## Sr2RuSi (strontium ruthenium silicide) [R3m, rhombohedral]
r²SCAN+rVV10 results
calculated density: 4.11 g/cc
decomposition energy ΔEd (compound minus competing phases): 127 meV atom⁻¹
cohesive energy of the solid: 4.19 eV/atom
Fermi-level density of states: 0.66 per eV per atom

## BaIrSb2 (barium iridium antimonide) [Cmcm, orthorhombic]
DFT (r2SCAN) results
calculated density: 8.66 g/cc
decomposition energy ΔEd (compound minus competing phases): 0 meV atom⁻¹
cohesive energy of the solid: 4.35 eV/atom
Fermi-level density of states: 0.37 per eV per atom

## InMoO2 (indium molybdenum oxide) [P21/m, monoclinic]
r²SCAN+rVV10 results
calculated density: 7.52 g/cc
decomposition energy ΔEd (compound minus competing phases): 34 meV atom⁻¹
cohesive energy of the solid: 5.17 eV/atom
Fermi-level density of states: 0.21 per eV per atom

## La2NSe [P4/nmm, tetragonal]
DFT (r2SCAN) results
calculated density: 6.27 g/cc
cohesive energy of the solid: 5.59 eV/atom
Fermi-level density of states: 0.491 per eV per atom

## Cr8V3O18 [P1]
hybrid DFT (HSE06) results
calculated density: 4.96 g/cc
decomposition energy ΔEd (compound minus competing phases): 42 meV atom⁻¹

## NbNi5Zn2Sb2 [I4/mmm]
DFT (r2SCAN) results
calculated density: 8.52 g/cc
decomposition energy ΔEd (compound minus competing phases): 125 meV atom⁻¹
cohesive energy of the solid: 3.94 eV/atom
Fermi-level density of states: 0.39 per eV per atom

## LaSiTe3 [R-3, rhombohedral]
r²SCAN+rVV10 results
calculated density: 5.08 g/cc
decomposition energy ΔEd (compound minus competing phases): 100 meV atom⁻¹
cohesive energy of the solid: 4.23 eV/atom

## SrAs2O6 [P63/mcm, hexagonal]
DFT (r2SCAN) results
calculated density: 4.94 g/cc
decomposition energy ΔEd (compound minus competing phases): -94 meV atom⁻¹
cohesive energy of the solid: 4.67 eV/atom